Simulation summary

* manganese diselenide (MnSe2) in Pa-3, (001)-oriented surface, 11.6-Å-thick slab: PBEsol (remark: not the ground state) surface energy σ 0.8 J/m^2
* In6Se5S in Cm: PET-OMat-S+D3(BJ) (machine-learned potential) formation energy -0.5 eV atom⁻¹
* TiCs2BrICl4(100) slab in I4mm, 14.8-Å-thick slab: r2SCAN calculated minimum direct band gap 1.608 eV
* orthorhombic indium monosulfide: PBEsol static k value 19